compound; space group; case; method; shortest P–Se separation, defect charge +3 [Å]; off-centre displacement of the P atom at charge +3 [Å]; shortest P–Se separation, defect charge +2 [Å]; off-centre displacement of the P atom at charge +2 [Å]; shortest P–Se separation, defect charge +1 [Å]; off-centre displacement of the P atom at charge +1 [Å]
MgZnSe2; P-4m2; P on Zn's site, an ordered alloy; HSE06; 2.23; 0.01; 2.35; 0.02; 2.40; 0.09